{"formula": "fluorite CoSi₂(111)/CoSi₂(111) interface (Si termination on both sides) with 11.4 × 10¹⁴ Cl atoms/cm²", "case": "order bottom → top, close-packed rows parallel, leads in twin relation", "xc": "r2SCAN + Landauer transport", "remark": "this method missed its lab check on sharp joins of pure metals; an idealized interface; tunneling, so only an order of magnitude", "Sharvin-corrected specific resistance [fΩ m²]": 256, "R̄ [%]": 99.5, "Landauer conductance divided by cross-sectional area [×10¹⁵ S/m²]": 0.003884}
{"formula": "NiZr₃O", "sg": "Cmcm", "case": "geometry optimized at the r²SCAN level, axis convention a < c < b", "xc": "PBEsol + Boltzmann transport with a constant relaxation time", "remark": "the same calculation in r2SCAN missed its lab check on Hall coefficients for a constant mean free path; a component's sign depends on the scattering that is assumed", "weak-field ordinary Hall coefficient at 295 K with the magnetic field along the a axis [×10⁻¹⁰ m³/C]": -1.43, "ordinary RH at 295 K (H ∥ b, low-field limit, negative if electron-like) [×10⁻¹⁰ m³/C]": -1.43, "ordinary part of the weak-field Hall coefficient at 295 K for H//c (RH < 0 if electron-like) [×10⁻¹⁰ m³/C]": -0.342, "direction-averaged initial slope dρ_H/dB of the ordinary Hall resistivity at 295 K (negative if electron-like) [×10⁻¹⁰ m³/C]": -1.07}
{"formula": "Si₀.₅Ge₀.₅(100)-2×1 with one Cl saturating the dangling bond of each dimer atom", "case": "etch step (*Si)GeCl3 → *SiCl + GeCl2(g) (GeCl2 leaving; once the site has reacted with 2 HCl), at the Ge initially coordinated to three Cl (2.15, 2.16, 2.16 Å) and one Si (2.45 Å), cleavage of its 2.16 and 2.45 Å bonds, 1.22 nm² surface cell", "xc": "HSE06-D3(BJ)//r2SCAN+rVV10 with a ωB97M-V cluster correction", "remark": "r2SCAN+rVV10 missed its lab check on desorption; includes the strain of a crowded layer; may include the relief of strain in an etched pit; one random arrangement of the alloy", "ΔEr (final state: separated products) [eV]": 0.09, "desorption energy E_des of the volatile product [eV]": 0.41}
{"formula": "aqueous conversion of [Ge(C6H4O2)2(H2O)2] (octahedral, singlet, ligand bound by 4 phenolic O) to [Ge(C6H4O2)(C6H5O2)(OH)(H2O)2] (octahedral, singlet, ligand bound by 3 phenolic O, protonated at phenolic O)", "case": "balanced by liquid water; ligand, in any protonation state: catecholate", "xc": "r2SCAN-D4/SMD//B3LYP-D4 with no outer waters", "remark": "not checked against measurements", "standard Gibbs free energy change at 25 °C [kJ mol⁻¹]": 18.8}
{"formula": "SiMe3F adsorbed on fluorinated monoclinic HfO2(-111), with 18.3 F per nm²", "case": "not dissociated, surface concentration 0.76E14 cm-2", "xc": "HSE06-D3//r2SCAN+rVV10", "remark": "not checked against measurements; the surface is metastable, as it has a lower form; a bond of the surface opens", "binding energy to the surface (negative if bound) [eV]": -1.20}
{"formula": "bilayer of α-In2Se3-type Ga2Se3 (fourfold side down) on α-In2Se3-type Ga2Se3 (fourfold side up) in AcBbA CbBaC stacking", "case": "site letters run upward through the stack, cations lowercase and anions uppercase", "xc": "r2SCAN+rVV10", "remark": "not checked against measurements", "calculated Eg [eV]": 1.25}
{"formula": "Si–O bond cleavage in Si(OSiH₃)₂F-OSiH₃ (SiO₂ cluster model) by HF with HCl in aqueous solution", "case": "1 M pre-complexed etchant, +3 explicit H2O, associative route", "xc": "ωB97M-V/C-PCM//B3LYP-D4", "remark": "this method missed its lab check", "complexation free energy at 25 °C (reactant complex minus separated reactants) [kJ mol⁻¹]": 32.4, "first transition-state free energy with respect to infinitely separated reactants (silicon–fluorine bond formation and hydrogen transfer, 25 °C) [kJ mol⁻¹]": 74.6, "Gibbs free energy of the first intermediate (adduct) relative to the separated reactants at 25 °C [kJ mol⁻¹]": 60.5, "TS2 free energy referenced to the free reactants (H-transfer step, T = 25 °C) [kJ mol⁻¹]": 59.2, "Gibbs energy ΔG of the 2nd intermediate (addition complex) relative to the infinitely separated reactants at 25 °C [kJ mol⁻¹]": 47.2, "ΔG of the product complex vs. separated reactants (25 °C) [kJ mol⁻¹]": 33.9}
{"formula": "IGZO (InGaZnO₄)", "sg": "P2/m", "case": "F interstitial adjacent to Al incorporated on the Ga sublattice, Ga and Zn ordered in rows, charge +2, spin 3/2, about C1 symmetry, nucleus: Al with 5 O at 1.82 to 1.96 Å and 1 F at 1.84 Å, part of the defect, 1.96 Å from the atom with the most spin", "xc": "PBEsol on HSE06 geometries", "²⁷Al CQ [MHz]": 5.76, "∫(ρ↑ − ρ↓) dV over the atom's Voronoi cell [electrons]": -0.005}
{"formula": "amorphous 2:1:3 indium-gallium-zinc oxide", "case": "Zn atom (bonded to 4 O at 1.90 to 2.08 Å) (the lower in coupling of 2 such), quenched structure 1, no defects", "xc": "HSE06 on r2SCAN geometries", "remark": "such values missed their lab check; a learned potential made the glass; the sign means little, as η is near 1", "⁶⁷Zn quadrupole coupling constant (C_Q) [MHz]": 18.7}
{"formula": "α-cristobalite SiO₂(101) slab terminated by 2.4 Me3SiO and 2.4 OH groups per nm² of surface", "case": "O atom (in C2H4O; bonded to C, and to Si of the surface; accepting an H bond from O) of reacted MeCHO (turned into C3H7O (with CH3 from the slab, on Si)), adsorbate coverage of 0.61 per nm²", "xc": "r2SCAN ΔSCF on r2SCAN+rVV10 geometries", "remark": "not checked against measurements; one of several forms of this termination; other products may be lower", "core-level O 1s binding-energy shift (relative to O bonded to C in gaseous MeCHO) [eV]": -1.50, "initial-state part of the O 1s shift (relative to O bonded to C in gaseous MeCHO) [eV]": -0.07, "final-state (screening) part of the O 1s shift (relative to O bonded to C in gaseous MeCHO) [eV]": -1.43}
{"formula": "one boron atom incorporated on the silicon sublattice of TiSi at 3.4 Å below the Si/Ti-terminated (210) face", "case": "axes b < c < a", "xc": "rev-vdW-DF2", "remark": "this method missed its lab check on pure metals", "formation energy of substitutional B at the Si site relative to BH₃(g) − 3/2 H₂(g) and Si(s) [eV]": -0.69, "segregation energy relative to the equivalent site 5.0 Å below the surface (negative if this site is favored) [eV]": -0.12}
{"formula": "Ge(100)-(2×1), with one H on each dimer atom", "case": "etch step (*Ge)2(*GeH)GeH + HCl(g) → (*Ge)(*GeH)GeHCl + *GeH (HCl breaking the Ge-Ge back bond), 1.28 nm² cell", "xc": "rev-vdW-DF2//r2SCAN+rVV10", "remark": "r2SCAN+rVV10 missed its lab check on barriers; a lower path may exist", "activation energy from the adsorbed state [eV]": 1.28, "ETS (relative to separated reactants) [eV]": 1.08, "Ea (reverse) [eV]": 0.92, "effective activation energy Ea,eff (greatest rise from any state to any later state) [eV]": 1.28}
{"formula": "Ag(111) (clean surface)", "case": "ordered monolayer of the phosphonic acid C4H11O3P (R-PO(OH)2 → RPO3H* + ½ H2, R = butyl), 3.97 molecules/nm², 2 per cell", "xc": "optB88-vdW on rev-vdW-DF2 geometries", "remark": "not checked against measurements; noisy by about 0.05 eV", "work function of the unfunctionalized surface [eV]": 4.81}
{"formula": "the gas-phase ligand exchange Ga(CH3)3 + SiH(CH3)3 → GaH(CH3)2 + Si(CH3)4", "xc": "ωB97M-V//ωB97X-D3(BJ)", "remark": "not checked against measurements", "ΔHr(T = 298 K) [kJ mol⁻¹]": -15.4, "Gibbs free energy of reaction at 100 °C and 1 bar [kJ mol⁻¹]": -9.9, "Gibbs free energy of reaction at 200 °C and 1 bar [kJ mol⁻¹]": -9.0, "Gibbs free energy of reaction at 300 °C and 1 bar [kJ mol⁻¹]": -8.2, "Gibbs free energy of reaction at 400 °C and 1 bar [kJ mol⁻¹]": -7.4}
{"formula": "the reactant complex of the gas-phase ligand exchange Ir(acac)(CO)2 + Al(CH3)3 → Ir(CH3)(CO)2 + Al(acac)(CH3)2", "case": "singlet; acac: acetylacetonate", "xc": "ωB97M-V//ωB97X-D3(BJ)", "remark": "not checked against measurements", "ΔH_298 with respect to the isolated reactants [kJ mol⁻¹]": -55.0}
{"formula": "rhodium silicide (RhSi)", "sg": "Pnma", "case": "(100) face, outer planes as cut: Si/Rh2/Si/Si at depths of 0.0/1.0/2.1/2.8 Å, axes: 5.6 × 3.1 × 6.4 Å", "xc": "rev-vdW-DF2", "remark": "not checked against measurements", "γ_surf [J/m2]": 2.65}
{"formula": "gaseous WO(OMe)2", "case": "name: dimethoxooxotungsten", "xc": "ωB97M-V//ωB97X-D3(BJ)", "remark": "not checked against measurements; spin-contaminated", "anion vertical electron detachment energy (VEDE) [eV]": 1.15}
{"formula": "aqueous half-reaction [Cu(CN)(H2O)4]⁺ + e⁻ ⇌ [Cu(CN)(H2O)3] + H2O", "case": "ligand, in any protonation state: cyanide", "xc": "ωB97M-V/SMD//B3LYP-D4 with no outer waters and a literature proton hydration energy", "remark": "this method missed its lab check; the method's mean absolute error on like measurements is 0.49 V", "standard reduction potential vs. SHE [V]": 0.91}
{"formula": "cyclo[C(CHCH₂)CHCHCHCHCH]_ad + O_ad → cyclo[C(CHCH)CHCHCHCHCH]_ad + OH_ad on the (110) surface of Mo", "xc": "harmonic transition-state theory on r2SCAN+rVV10//rev-vdW-DF2", "remark": "the same calculation in rev-vdW-DF2 missed its lab check on barriers", "log10 k_fwd (s⁻¹ per site, unit coverages) at 200 °C": -1.1, "log10 k_fwd (s⁻¹ per site, unit coverages) at 300 °C": 1.4, "log10 k_fwd (s⁻¹ per site, unit coverages) at 400 °C": 3.1, "log10(k_rev/s⁻¹) at 300 °C, per site at unit coverages": 8.3}
{"formula": "reaction AlF₃(C₂H₄)(g) + e⁻ → AlF₂(C₂H₄)⁺(g) + F(g) + 2e⁻", "xc": "B2GP-PLYP-D3(BJ)//ωB97X-D3(BJ)", "remark": "not checked against measurements", "thermochemical threshold at 0 K [eV]": 13.61}
{"formula": "gas-phase reaction e + HfCl(OH) → Hf(OH) + Cl⁺ + 2e", "xc": "ωB97M-V//ωB97X-D3(BJ)", "remark": "not checked against measurements; the spin-orbit correction may lower a closed shell slightly too much", "thermochemical threshold at 0 K [eV]": 18.19}
{"formula": "aqueous conversion of [Ru(C6H5O2)(H2O)4]²⁺ (octahedral, doublet, ligand bound by 1 phenolic O and 1 phenolic OH, protonated at coordinated phenolic O) to [Ru(C6H6O2)(OH)(H2O)4]²⁺ (octahedral, doublet, ligand bound by 1 phenolic OH, protonated at coordinated phenolic O and phenolic O)", "case": "balanced by liquid water; ligand, in any protonation state: catecholate", "xc": "r2SCAN-D4/SMD//B3LYP-D4 with no outer waters", "remark": "not checked against measurements", "standard Gibbs free energy change at 25 °C [kJ mol⁻¹]": 43.2}
{"formula": "amorphous 1:1:2 indium-gallium-zinc oxide", "case": "O atom (bonded to 1 In, 1 Ga and 2 Zn at 1.83 to 2.22 Å), quenched structure 5, no defects", "xc": "HSE06 on r2SCAN geometries", "remark": "such values missed their lab check; a learned potential made the glass", "¹⁷O quadrupolar coupling constant C_Q [MHz]": -3.14}
{"formula": "gas-phase oxidative addition Rh(hfac)(CO) + NH3 → RhH(hfac)(NH2)(CO)", "case": "hfac: hexafluoroacetylacetonate", "xc": "ωB97X-D3(BJ)", "d(N–H) of the broken bond in the product [Å]": 2.70, "MBO of the broken N–H bond in the product": 0.04, "r(Rh–N) for the bond formed in the product [Å]": 1.93, "Mayer bond order (MBO) of the newly formed Rh–N bond in the product": 1.11, "r(Rh–H) for the bond formed in the product [Å]": 1.50, "Mayer bond order (MBO) of the newly formed Rh–H bond in the product": 0.95}
{"formula": "gas-phase reaction Ni(PMe3)3 → Ni(PMe3)2 + PMe3", "xc": "CCSD(T)//PBE0-D3(BJ)", "bond dissociation energy at 298 K (as an enthalpy) [kJ mol⁻¹]": 139.1}
{"formula": "gas-phase reaction Co(acac)(C2H4)2 → Co(C2H4)2 + acac", "case": "acac: acetylacetonato", "xc": "a collision-limit estimate on r2SCAN-D4//PBE0-D3(BJ)", "remark": "not checked against measurements; a ground state's spin is unsure", "common logarithm of an upper bound on the high-pressure-limit rate constant in s⁻¹ at 200 °C": -16.9, "common logarithm of an upper bound on the high-pressure-limit rate constant in s⁻¹ at 300 °C": -10.6, "common logarithm of an upper bound on the high-pressure-limit rate constant in s⁻¹ at 400 °C": -6.1}
{"formula": "amorphous Ga-Zn-O with Ga:Zn = 2:1", "case": "Ga atom (neighbours O at 1.83, 1.84 and 1.97 Å; nearest metal Zn at 2.70 Å; 1.96 Å from the defect) with the most spin in its sphere at an O vacancy (charge +1; the missing O was bonded to 3 Ga; nearest metals Ga at 1.5 Å, Ga at 2.0 Å, Ga at 2.9 Å, Zn at 3.4 Å and Ga at 3.5 Å)", "xc": "LAK on r2SCAN geometries", "remark": "not checked against measurements; a learned potential made the glass; the isotropic part lacks core polarization; this form is never the stable one in HSE06", "Fermi contact term of the ⁶⁹Ga nucleus [MHz]": 1085, "⁶⁹Ga hyperfine tensor principal component with the smallest absolute value [MHz]": 1019, "intermediate-magnitude principal value of the ⁶⁹Ga hyperfine tensor [MHz]": 1023, "⁶⁹Ga hyperfine tensor eigenvalue of greatest magnitude [MHz]": 1214}
{"formula": "tungsten-doped β-Ga₂O₃ (C2/m) at a doping level of 6.3×10²⁰ cm⁻³ (1.67% of the gallium sites)", "case": "dopants: neutral and periodic, site neighbors: 6 O, lattice: undoped r2SCAN, site symmetry: m, SOC: off", "xc": "r²SCAN", "remark": "the same calculation in HSE06 missed its lab check; dopant states pin the Fermi level, so the carrier count is an estimate", "εF − εv [eV]": 3.392, "energy upshift ΔE of the fundamental absorption edge [eV]": 0.426}
{"formula": "the reaction Ta(HBr)(NH2)Br2* → Ta(NH2)Br2* + HBr* on N-terminated ε-TaN(10-11)", "xc": "optB88-vdW//rev-vdW-DF2", "remark": "this method puts whole depositions too far uphill", "energy of reaction with all species adsorbed separately [eV]": -0.52}
{"formula": "clean NiSi(010) facet (space group No. 62 in the Pnma setting, shortest lattice vector b)", "case": "inhibitor layer of butanethiol (bound by BuSH → C4H9S* + H*), 1.13 nm² periodic slab model", "xc": "optB88-vdW//r2SCAN+rVV10", "remark": "r2SCAN+rVV10 missed its lab check on layers' densities and losses; the slab has a lower form", "θ_sat, until sites run out or further molecules gain over 1.6 eV less than the first [molecules per nm²]": 4.4}
{"formula": "amorphous 2:1:1 indium-gallium-zinc oxide", "case": "Zn atom (bonded to 5 O; 3.57 Å from the defect) at interstitial H (charge -1; as H on metal; nearest metals In at 1.8 Å, In at 2.3 Å, Zn at 2.4 Å, Zn at 3.0 Å and Zn at 3.1 Å)", "xc": "HSE06 on r2SCAN geometries", "remark": "such values missed their lab check; a learned potential made the glass; usually not the lowest form at this charge", "⁶⁷Zn quadrupole coupling constant (C_Q) [MHz]": -26.8}
{"formula": "a-In₂O₃", "case": "In atom (bonded to 5 O at 2.05 to 2.18 Å), quenched structure 3, no defects", "xc": "r²SCAN", "remark": "such values missed their lab check, which had only other elements; a learned potential made the glass; the sign means little, as η is near 1", "¹¹⁵In NQCC (C_Q) [MHz]": 122, "EFG tensor asymmetry": 0.96}